DFT results

We ran detailed balance with unit sticking on r²SCAN+rVV10//rev-vdW-DF2 on SiHCl<sub>3</sub> adsorbed on Ru/Si-terminated CsCl-type RuSi(110) (remark: the same calculation in rev-vdW-DF2 missed its lab check on binding energies; some starts fell apart, so it may be short-lived) and found that its log10 of the desorption rate constant in s⁻¹ at 200 °C is 11.0, its log10 of the desorption rate constant in s⁻¹ at 300 °C is 11.8 and its log10 of the desorption rate constant in s⁻¹ at 400 °C is 12.3.
We ran detailed balance with unit sticking on RPBE//rev-vdW-DF2 on SiF2 adsorbed on Si-terminated MnP-type RhSi(011) (axes b < a < c) (remark: the same calculation in rev-vdW-DF2 missed its lab check on binding energies) and found that its log10 of the desorption rate constant in s⁻¹ at 200 °C is -2.7, its log10 of the desorption rate constant in s⁻¹ at 300 °C is 0.7 and its log10 of the desorption rate constant in s⁻¹ at 400 °C is 3.0.
When Al(C<sub>2</sub>H<sub>5</sub>)Br<sub>2</sub>* on Al-terminated Al<sub>3</sub>Ta(110) is calculated with detailed balance with unit sticking on optB88-vdW//rev-vdW-DF2 (remark: the same calculation in rev-vdW-DF2 missed its lab check on binding energies), the log10 of the desorption rate constant in s⁻¹ at 200 °C is -4.4, the log10 of the desorption rate constant in s⁻¹ at 300 °C is -0.6 and the log10 of the desorption rate constant in s⁻¹ at 400 °C is 2.1.
When CH<sub>3</sub>C(CH<sub>2</sub>)OH on Mo(110) is calculated with detailed balance with unit sticking on optB88-vdW//rev-vdW-DF2 (remark: the same calculation in rev-vdW-DF2 missed its lab check on binding energies), the log10 of the desorption rate constant in s⁻¹ at 200 °C is -1.3, the log10 of the desorption rate constant in s⁻¹ at 300 °C is 2.1 and the log10 of the desorption rate constant in s⁻¹ at 400 °C is 4.5.
We ran detailed balance with unit sticking on rev-vdW-DF2 on Al(CH3CH(CH2)CH3)2(Me-amd) adsorbed on Al/Co-terminated CoAl(110) (Me-amd: N,N'-dimethylacetamidinate) (remark: this method missed its lab check on binding energies; the program warned about an electronic state) and found that its log10 of the desorption rate constant in s⁻¹ at 200 °C is -0.9, its log10 of the desorption rate constant in s⁻¹ at 300 °C is 3.1 and its log10 of the desorption rate constant in s⁻¹ at 400 °C is 5.8.
When the Si-terminated TiSi(210) slab with TiCl<sub>4</sub> adsorbed (bulk axes b < c < a) is calculated with detailed balance with unit sticking on optB88-vdW//rev-vdW-DF2 (remark: the same calculation in rev-vdW-DF2 missed its lab check on binding energies), the log10 of the desorption rate constant in s⁻¹ at 200 °C is -7.7, the log10 of the desorption rate constant in s⁻¹ at 300 °C is -3.4 and the log10 of the desorption rate constant in s⁻¹ at 400 °C is -0.4.
We ran detailed balance with unit sticking on r²SCAN+rVV10//rev-vdW-DF2 on HCN adsorbed on Si-terminated Mo5Si3(110) (remark: the same calculation in rev-vdW-DF2 missed its lab check on binding energies) and found that its log10 of the desorption rate constant in s⁻¹ at 200 °C is -1.5, its log10 of the desorption rate constant in s⁻¹ at 300 °C is 1.7 and its log10 of the desorption rate constant in s⁻¹ at 400 °C is 3.9.
When CH<sub>3</sub>NH<sub>2</sub> adsorbed on the NiSi (010) facet terminated by nickel and silicon (b axis shortest, c axis longest) is calculated with detailed balance with unit sticking on optB88-vdW//rev-vdW-DF2 (remark: the same calculation in rev-vdW-DF2 missed its lab check on binding energies), the log10 of the desorption rate constant in s⁻¹ at 200 °C is 2.8, the log10 of the desorption rate constant in s⁻¹ at 300 °C is 5.2 and the log10 of the desorption rate constant in s⁻¹ at 400 °C is 6.9.
We ran detailed balance with unit sticking on optB88-vdW//rev-vdW-DF2 on CH<sub>3</sub>CH<sub>2</sub>NHCH<sub>3</sub> on Ru(10-15) (remark: the same calculation in rev-vdW-DF2 missed its lab check on binding energies) and found that its log10 of the desorption rate constant in s⁻¹ at 200 °C is -1.0, its log10 of the desorption rate constant in s⁻¹ at 300 °C is 2.2 and its log10 of the desorption rate constant in s⁻¹ at 400 °C is 4.4.
When the Co(CO)<sub>4</sub> adsorbate on the Co/Si-terminated CoSi<sub>2</sub>(110) facet is calculated with detailed balance with unit sticking on rev-vdW-DF2 (remark: this method missed its lab check on binding energies; a pose with a barely broken bond is lower; some starts fell apart, so it may be short-lived), the log10 of the desorption rate constant in s⁻¹ at 200 °C is 0.3, the log10 of the desorption rate constant in s⁻¹ at 300 °C is 3.6 and the log10 of the desorption rate constant in s⁻¹ at 400 °C is 5.8.
We ran detailed balance with unit sticking on optB88-vdW//rev-vdW-DF2 on SiH<sub>2</sub>I<sub>2</sub> on tetragonal MoSi<sub>2</sub>(112) with Si termination (remark: the same calculation in rev-vdW-DF2 missed its lab check on binding energies) and found that its log10 of the desorption rate constant in s⁻¹ at 200 °C is 9.9, its log10 of the desorption rate constant in s⁻¹ at 300 °C is 11.0 and its log10 of the desorption rate constant in s⁻¹ at 400 °C is 11.7.
We ran detailed balance with unit sticking on rev-vdW-DF2 on the Al(C<sub>2</sub>H<sub>5</sub>)Cl<sub>2</sub> adsorbate on the Al/Ir-terminated IrAl(110) facet (remark: this method missed its lab check on binding energies) and found that its log10 of the desorption rate constant in s⁻¹ at 200 °C is -3.2, its log10 of the desorption rate constant in s⁻¹ at 300 °C is 0.5 and its log10 of the desorption rate constant in s⁻¹ at 400 °C is 3.0.
When the CH<sub>3</sub>F adsorbate on the N/Ti-terminated TiN(100) facet is calculated with detailed balance with unit sticking on rev-vdW-DF2 (remark: this method missed its lab check on binding energies), the log10 of the desorption rate constant in s⁻¹ at 200 °C is 11.5, the log10 of the desorption rate constant in s⁻¹ at 300 °C is 12.0 and the log10 of the desorption rate constant in s⁻¹ at 400 °C is 12.3.
We ran detailed balance with unit sticking on optB88-vdW//rev-vdW-DF2 on WO<sub>2</sub>I<sub>2</sub> on W(110) (remark: the same calculation in rev-vdW-DF2 missed its lab check on binding energies; some starts fell apart, so it may be short-lived) and found that its log10 of the desorption rate constant in s⁻¹ at 200 °C is -37.0, its log10 of the desorption rate constant in s⁻¹ at 300 °C is -27.3 and its log10 of the desorption rate constant in s⁻¹ at 400 °C is -20.6.
When Al(iPr-amd)(C2H5)2 adsorbed on Al/Ni-terminated NiAl(110) (iPr-amd: N,N'-diisopropylacetamidinate) is calculated with detailed balance with unit sticking on r²SCAN+rVV10//rev-vdW-DF2 (remark: the same calculation in rev-vdW-DF2 missed its lab check on binding energies), the log10 of the desorption rate constant in s⁻¹ at 200 °C is 8.7, the log10 of the desorption rate constant in s⁻¹ at 300 °C is 10.4 and the log10 of the desorption rate constant in s⁻¹ at 400 °C is 11.6.
When N(CH<sub>3</sub>)<sub>3</sub> on Co(0001) is calculated with detailed balance with unit sticking on r²SCAN+rVV10//rev-vdW-DF2 (remark: the same calculation in rev-vdW-DF2 missed its lab check on binding energies), the log10 of the desorption rate constant in s⁻¹ at 200 °C is 4.7, the log10 of the desorption rate constant in s⁻¹ at 300 °C is 6.8 and the log10 of the desorption rate constant in s⁻¹ at 400 °C is 8.2.
When chd adsorbed on Mo/N-terminated β-Mo2N(001) (chd: 1,3-cyclohexadiene) is calculated with detailed balance with unit sticking on RPBE//rev-vdW-DF2 (remark: the same calculation in rev-vdW-DF2 missed its lab check on binding energies), the log10 of the desorption rate constant in s⁻¹ at 200 °C is 7.3, the log10 of the desorption rate constant in s⁻¹ at 300 °C is 9.2 and the log10 of the desorption rate constant in s⁻¹ at 400 °C is 10.6.
When H2O2 adsorbed on Rh(111) is calculated with detailed balance with unit sticking on r²SCAN+rVV10//rev-vdW-DF2 (remark: the same calculation in rev-vdW-DF2 missed its lab check on binding energies; some starts fell apart, so it may be short-lived; the slab's lower magnetic state isn't used), the log10 of the desorption rate constant in s⁻¹ at 200 °C is 7.4, the log10 of the desorption rate constant in s⁻¹ at 300 °C is 8.8 and the log10 of the desorption rate constant in s⁻¹ at 400 °C is 9.7.
When AlH2(CH3) adsorbed on Al-terminated Al3Ti(110) is calculated with detailed balance with unit sticking on optB88-vdW//rev-vdW-DF2 (remark: the same calculation in rev-vdW-DF2 missed its lab check on binding energies), the log10 of the desorption rate constant in s⁻¹ at 200 °C is -1.9, the log10 of the desorption rate constant in s⁻¹ at 300 °C is 1.4 and the log10 of the desorption rate constant in s⁻¹ at 400 °C is 3.8.
We ran detailed balance with unit sticking on optB88-vdW//rev-vdW-DF2 on Si<sub>2</sub>Cl<sub>6</sub> adsorbed on the silicon-terminated (021) face of the C49 polymorph of TiSi<sub>2</sub> (a axis shortest, b axis longest) (remark: the same calculation in rev-vdW-DF2 missed its lab check on binding energies) and found that its log10 of the desorption rate constant in s⁻¹ at 200 °C is 10.9, its log10 of the desorption rate constant in s⁻¹ at 300 °C is 11.9 and its log10 of the desorption rate constant in s⁻¹ at 400 °C is 12.5.
We ran detailed balance with unit sticking on r²SCAN+rVV10//rev-vdW-DF2 on cyclo[CH2CH2CH2CH2CH2CH2CHCH] adsorbed on Pt(111) (remark: the same calculation in rev-vdW-DF2 missed its lab check on binding energies) and found that its log10 of the desorption rate constant in s⁻¹ at 200 °C is -4.3, its log10 of the desorption rate constant in s⁻¹ at 300 °C is -0.4 and its log10 of the desorption rate constant in s⁻¹ at 400 °C is 2.4.
We ran detailed balance with unit sticking on optB88-vdW//rev-vdW-DF2 on SiCl4 adsorbed on Si-terminated HfSi(210) (axes b < c < a) (remark: the same calculation in rev-vdW-DF2 missed its lab check on binding energies) and found that its log10 of the desorption rate constant in s⁻¹ at 200 °C is 8.6, its log10 of the desorption rate constant in s⁻¹ at 300 °C is 9.8 and its log10 of the desorption rate constant in s⁻¹ at 400 °C is 10.6.
When HMe-amd adsorbed on Sc/Si-terminated ScSi(010) (axes c < a < b) (HMe-amd: N,N'-dimethylacetamidine) is calculated with detailed balance with unit sticking on r²SCAN+rVV10//rev-vdW-DF2 (remark: the same calculation in rev-vdW-DF2 missed its lab check on binding energies; the program warned about an electronic state), the log10 of the desorption rate constant in s⁻¹ at 200 °C is 0.4, the log10 of the desorption rate constant in s⁻¹ at 300 °C is 3.5 and the log10 of the desorption rate constant in s⁻¹ at 400 °C is 5.7.
We ran detailed balance with unit sticking on r²SCAN+rVV10//rev-vdW-DF2 on Ir(acac)3 adsorbed on Si-terminated IrSi(011) (axes b < a < c) (acac: acetylacetonate) (remark: the same calculation in rev-vdW-DF2 missed its lab check on binding energies) and found that its log10 of the desorption rate constant in s⁻¹ at 200 °C is -5.3, its log10 of the desorption rate constant in s⁻¹ at 300 °C is -0.7 and its log10 of the desorption rate constant in s⁻¹ at 400 °C is 2.6.
We ran detailed balance with unit sticking on optB88-vdW//rev-vdW-DF2 on CH<sub>2</sub>CHCCH on Ir(211) (remark: the same calculation in rev-vdW-DF2 missed its lab check on binding energies) and found that its log10 of the desorption rate constant in s⁻¹ at 200 °C is -22.0, its log10 of the desorption rate constant in s⁻¹ at 300 °C is -14.7 and its log10 of the desorption rate constant in s⁻¹ at 400 °C is -9.6.
When atomic Br adsorbed on Si-terminated Mo3Si(110) is calculated with detailed balance with unit sticking on rev-vdW-DF2 (remark: this method missed its lab check on binding energies), the log10 of the desorption rate constant in s⁻¹ at 200 °C is -17.0, the log10 of the desorption rate constant in s⁻¹ at 300 °C is -11.6 and the log10 of the desorption rate constant in s⁻¹ at 400 °C is -7.8.
When SiH<sub>3</sub>N(CH<sub>3</sub>)<sub>2</sub> adsorbed on Ni-terminated δ-Ni<sub>2</sub>Si(100) (axes b < a < c) is calculated with detailed balance with unit sticking on rev-vdW-DF2 (remark: this method missed its lab check on binding energies; some starts fell apart, so it may be short-lived), the log10 of the desorption rate constant in s⁻¹ at 200 °C is -4.7, the log10 of the desorption rate constant in s⁻¹ at 300 °C is -0.6 and the log10 of the desorption rate constant in s⁻¹ at 400 °C is 2.3.
When N2 adsorbed on Ni(111) is calculated with detailed balance with unit sticking on optB88-vdW//rev-vdW-DF2 (remark: the same calculation in rev-vdW-DF2 missed its lab check on binding energies), the log10 of the desorption rate constant in s⁻¹ at 200 °C is 10.0, the log10 of the desorption rate constant in s⁻¹ at 300 °C is 10.9 and the log10 of the desorption rate constant in s⁻¹ at 400 °C is 11.4.
When NO adsorbed on Si-terminated PtSi(011) (axes b < a < c) is calculated with detailed balance with unit sticking on RPBE//rev-vdW-DF2 (remark: the same calculation in rev-vdW-DF2 missed its lab check on binding energies), the log10 of the desorption rate constant in s⁻¹ at 200 °C is 8.6, the log10 of the desorption rate constant in s⁻¹ at 300 °C is 10.0 and the log10 of the desorption rate constant in s⁻¹ at 400 °C is 11.0.